clean TiN(100), surface Ti atom (bonded to 4 N, and to N of the adsorbate; 0.2 Å below the adsorbate-free surface's top heavy atom; one of 2 alike) beside adsorbed atomic N, at a coverage of 0.86/nm² by r2SCAN ΔSCF on r2SCAN+rVV10 geometries (remark: its lab check passed, but had no case like this; a bond of the surface opens) → Ti 2p3/2 binding energy shift relative to the substrate peak -0.08 eV, initial-state Ti 2p3/2 chemical shift referenced to the substrate signal -0.04 eV, ΔBE_final(Ti 2p3/2) vs. substrate peak -0.04 eV
clean C54-TiSi2(001) slab, surface Ti atom (bonded to 8 Si, and to F of the adsorbate; 0.1 Å above the adsorbate-free surface's top heavy atom; one of 3 alike) beside reacted ClF3 (split into Cl (on Ti) and 3 × F (on Ti)), at a coverage of 0.64/nm² by PBEsol ΔSCF on r2SCAN+rVV10 geometries (remark: its lab check passed, but had no case like this; the thin slab distorts; the surface is metastable, as it has a lower form; other products may be lower) → Ti 2p3/2 binding energy shift relative to the substrate peak 1.11 eV